First-principles data

According to r2SCAN+SOC, a neutral Ti vacancy (next to 5 Nb and 5 Ti) in Ti3Nb2 [I4/mmm] (25-atom cell, Nb-rich) (remark: doubtful: it includes the strain energy of another functional's geometry) has a ΔE_f of 1.6 eV.
At the HSE06+D3(BJ) level, a neutral Se-on-Sb antisite defect (site 2 of 4) in Bi2Sb4Se4Te5 [P1, no. 1] (pure-element reservoirs, 30-atom supercell) (remark: doubtful: it includes the strain energy of another functional's geometry) shows a ΔE_f of 1.4 eV.
According to HSE06, a neutral La-site vacancy (next to 12 Cu, 1 La and 3 Zn) in ZnCu8La3 [P3m1, no. 156] (pure-element reservoirs, 36-atom supercell) (remark: doubtful: it includes the strain energy of another functional's geometry) has a ΔE_f of 1.3 eV.
At the r2SCAN level, a neutral Ga interstitial in GaBP2 [Pmc21] (32-atom cell, from the pure elements) shows a ΔE_f of 3.9 eV.
At the PBEsol level, a neutral interstitial B atom in GaIn6Ca [P4/mmm, no. 123] (pure-element reservoirs, 32-atom supercell) shows a ΔE_f of 1.7 eV.
At the LDA level, a neutral Cu-site vacancy (12-fold site) in Cu2Si [P-62m, no. 189] (supercell of 27 atoms, under silicon-rich conditions) (remark: doubtful: it includes the strain energy of another functional's geometry) shows a ΔE_f of 0.4 eV.
At the OFR2 level, a neutral Sn-site vacancy in SnAg4La [F-43m, no. 216] (pure-element reservoirs, 24-atom supercell) (remark: doubtful: it includes the strain energy of another functional's geometry) shows a ΔE_f of 0.5 eV.
According to HSE06, a neutral S-site vacancy (site 4 of 5) in ordered Cd0.5Hg0.5S0.625Te0.375 [Pm, no. 6] (pure-element reservoirs, 32-atom supercell) (remark: doubtful: it includes the strain energy of another functional's geometry) has a ΔE_f of 1.2 eV.